Calculated properties

amorphous SiO2 surface carrying 2.1 × 10¹⁴ OSi(CH3)3/cm² and 2.1 × 10¹⁴ OH/cm², band of the antisymmetric Si-C stretch of CH3 bonded to Si (mixed with the rock of CH3 bonded to Si; 5 modes per cell), lateral cell size 1.5 nm² by r²SCAN+rVV10 (remark: such values missed their lab check in r2SCAN+rVV10; one small patch, and a learned potential made the glass; less sure, as it couples to atoms that were held) -> intensity-weighted band centre (harmonic) 691 cm⁻¹, harmonic frequency with H replaced by D 555 cm⁻¹